We ran GGA-PBEsol on In3Al4P3As4 (R3m, rhombohedral) ((0001) biaxial strain, ε = +1.6%) and found that its average electron effective mass is 0.08 m0. When Pt3Au (Pm-3m, cubic) is calculated with GGA-PBEsol, the lowest ω_opt(Γ) (< 0 if imaginary) is 117.0 cm^-1. When TaNb2N3 (Immm) is calculated with GGA-PBE, the E_form is -0.96 eV per atom. When ZnHg5S6 (Pm, monoclinic) is calculated with Stillinger-Weber (force field), the lowest ω_opt(Γ) (< 0 if imaginary) is 43.63 cm^-1. When BiMnO3 (R3, rhombohedral) is calculated with GGA-PBEsol (remark: not the ground state), the ρ_calc is 8.709 g/cm³, the nearest-neighbor distance averaged over all atoms is 2.010 Å, the a-axis lattice constant is 5.527 Å, the c-axis lattice parameter is 13.49 Å and the average Mn-site bond length (6 nearest neighbors) is 2.003 Å. Experimentally, BiMnO3 (perovskite) has a density of 8.43 g/cm³ (from unit-cell volume). When TaWTi2N4 (P3m1) (+2.4% uniaxial strain along [0001], other dimensions held) is calculated with CHGNet 0.3.0 (machine-learned potential), the elastic strain energy is 8.339 meV per atom and the tension-positive uniaxial stress is 10.74 GPa. When TaWCN (R3m, rhombohedral) (uniaxial [0001] strain of -1.5%) is calculated with GGA-PBE, the density of electronic states g(E) within roughly 0.2 eV on either side of the Fermi level is 0.324 states/eV per atom and the ⟨v_F⟩ is 6.650 10⁵ m/s. We ran rigid-ion Morse (force field) on Mn2ZrTiO6 (R3, rhombohedral) ((0001) biaxial strain, ε = -1.5%) and found that its volume per atom is 11.7 A^3/atom. We ran GGA-PBE on BaCaNb2O6 (P4/mmm) and found that its volume per atom is 13.7 A^3/atom. We ran GGA-PBE on YLiOSe (P3m1, trigonal) (constrained to the YLiOTe lattice) and found that its lowest ω_opt(Γ) (< 0 if imaginary) is 55.84 cm^-1. When WMoGeSi3 (Amm2, orthorhombic) is calculated with WC (remark: doubtful), the density of electronic states g(E) within roughly 0.2 eV on either side of the Fermi level is 0.116 states/eV per atom. When Co3NiSi4 (R3, rhombohedral) (external pressure of 3 GPa) is calculated with GGA-PBEsol, the calculated energy gap is 0.00 eV. We ran DFT-LDA on GeScSbS4 (R3m, rhombohedral) and found that its volume per atom is 20.5 A^3/atom. We ran GGA-PBE on In2Ga4PAs5 (Pm) (+0.8% biaxial strain in the (001) plane) and found that its maximum distance from As to its first-shell neighbors is 2.681 Å and its strain perpendicular to the (001) plane is -0.430 %. We ran HSE06@PBE on NaCaP (P-62m, hexagonal) and found that its calculated energy gap is 2.22 eV. We ran r2SCAN+rVV10 on VTiGe2 (Cmmm, orthorhombic) and found that its density of electronic states g(E) within roughly 0.2 eV on either side of the Fermi level is 0.643 states/eV per atom and its ⟨v_F⟩ is 3.418 10⁵ m/s.